Computed values

crystal	symmetry	theory	result
monoclinic GaZnAg₃	C2/m	r2SCAN	Im ε_inter at ħω = 0.5 eV 66; Im ε_inter at ħω = 0.75 eV 56; Im ε_inter at ħω = 1 eV 50; Im ε_inter at ħω = 1.25 eV 32; Im ε_inter at ħω = 1.5 eV 22; Im ε_inter at ħω = 2 eV 21
tetragonal ZnAgLaGe₂	I-4m2	r2SCAN	Im ε_inter at ħω = 0.5 eV 27; Im ε_inter at ħω = 0.75 eV 23; Im ε_inter at ħω = 1 eV 23; Im ε_inter at ħω = 1.25 eV 21; Im ε_inter at ħω = 1.5 eV 18; Im ε_inter at ħω = 2 eV 17
Y2Ni4Al5	Fmmm	r2SCAN	Im ε_inter at ħω = 0.5 eV 84; Im ε_inter at ħω = 0.75 eV 45; Im ε_inter at ħω = 1 eV 31; Im ε_inter at ħω = 1.25 eV 26; Im ε_inter at ħω = 1.5 eV 21; Im ε_inter at ħω = 2 eV 17
monoclinic BiPt₂BaSb	P2₁/m	r²SCAN+rVV10	Im ε_inter at ħω = 0.5 eV 52; Im ε_inter at ħω = 0.75 eV 33; Im ε_inter at ħω = 1 eV 25; Im ε_inter at ħω = 1.25 eV 21; Im ε_inter at ħω = 1.5 eV 16; Im ε_inter at ħω = 2 eV 12
monoclinic Bi₂La₄SbN₂	C2/m	r²SCAN+rVV10	Im ε_inter at ħω = 3 eV 11; Im ε_inter at ħω = 5 eV 8.1
rhombohedral NbTi₂C	R-3m	r2SCAN	Im ε_inter at ħω = 3 eV 20; Im ε_inter at ħω = 5 eV 10
trigonal Sn₃Ga₃Au₄	P3m1	r2SCAN	Im ε_inter at ħω = 3 eV 9.6; Im ε_inter at ħω = 5 eV 4.4
BaPt6Si4	P1	r2SCAN	Im ε_inter at ħω = 0.5 eV 70; Im ε_inter at ħω = 0.75 eV 51; Im ε_inter at ħω = 1 eV 35; Im ε_inter at ħω = 1.25 eV 29; Im ε_inter at ħω = 1.5 eV 23; Im ε_inter at ħω = 2 eV 16
U2Ti	P6/mmm	r2SCAN	Im ε_inter at ħω = 3 eV 24; Im ε_inter at ħω = 5 eV 15
Ti2GeH	I4/mcm	r2SCAN	Im ε_inter at ħω = 3 eV 13; Im ε_inter at ħω = 5 eV 10
orthorhombic Nb₅Ti₅Ge₆	Amm2	r2SCAN	Im ε_inter at ħω = 3 eV 16; Im ε_inter at ħω = 5 eV 11
cubic Mg₃Li₁₂Si₄	I-43d	r2SCAN	Im ε_inter at ħω = 0.5 eV 13; Im ε_inter at ħω = 0.75 eV 26; Im ε_inter at ħω = 1 eV 31; Im ε_inter at ħω = 1.25 eV 11; Im ε_inter at ħω = 1.5 eV 9.9; Im ε_inter at ħω = 2 eV 25
Zr4InC2Te	P-6m2	r2SCAN	Im ε_inter at ħω = 0.5 eV 43; Im ε_inter at ħω = 0.75 eV 45; Im ε_inter at ħω = 1 eV 35; Im ε_inter at ħω = 1.25 eV 24; Im ε_inter at ħω = 1.5 eV 19; Im ε_inter at ħω = 2 eV 15
Mn2Ru4GaGe	R-3m	r2SCAN	Im ε_inter at ħω = 0.5 eV 26; Im ε_inter at ħω = 0.75 eV 28; Im ε_inter at ħω = 1 eV 36; Im ε_inter at ħω = 1.25 eV 33; Im ε_inter at ħω = 1.5 eV 29; Im ε_inter at ħω = 2 eV 26
cubic Rh₄Cu₃CaO₁₂	Im-3	r2SCAN	Im ε_inter at ħω = 0.5 eV 26; Im ε_inter at ħω = 0.75 eV 9.5; Im ε_inter at ħω = 1 eV 5.8; Im ε_inter at ħω = 1.25 eV 5.3; Im ε_inter at ħω = 1.5 eV 7.8; Im ε_inter at ħω = 2 eV 8.8
orthorhombic NiCaAs₂	Cmcm	r2SCAN	Im ε_inter at ħω = 3 eV 9.0; Im ε_inter at ħω = 5 eV 8.2